## Sr4Sb2N, (100)-oriented film, about 10 Å thick (on the ordered crystal's own axes), with P for the outermost Sb
HSEsol+SOC results
work function Φ: 3.34 eV

## RhAsP (P2_1), (001) slab, 13.7 Å film
HSE12 results
remark: doubtful
work function Φ: 5.13 eV

## RhPt4Al5 (P4/m), (101) surface, 5.6 Å film
DFT-PBEsol results
work function Φ: 4.54 eV

## TiTa2Ru4Al, (110)-oriented film, about 9 Å thick, with Ga for the outermost Al
DFT (LDA) results
work function Φ: 4.54 eV

## Y3Se2 (R-3c), (10-11) surface, 8.5 Å film
DFT-PBEsol results
work function Φ: 3.13 eV

## CaMgBi, (100)-oriented film, about 9 Å thick (on the ordered crystal's own axes), with La for the outermost Ca
rMS-RPBEl results
work function Φ: 3.04 eV

## V3Cr (P4/mmm), (110) slab, 4.1 Å film
DFT-PBEsol results
work function Φ: 4.73 eV

## Rb2WBr6 (Fm-3m), (111) slab, 17.9 Å film
optB88-vdW results
work function Φ: 4.41 eV

## HfNbCSn (P63mc), (11-20) surface, 8.1 Å film
r²SCAN+SOC results
work function Φ: 3.80 eV

## Ti2Pt3Zn (C2/m), (100) surface, 4.1 Å film
DFT-PBEsol results
work function Φ: 4.22 eV

## RhPd2Cu5 (I4/mmm), (100) slab, 5.7 Å film
DFT (LDA) results
work function Φ: 5.23 eV

## SrCoZnP (P4/nmm), (101) slab, 3.5 Å film
DFT (r2SCAN) results
remark: doubtful
work function Φ: 4.07 eV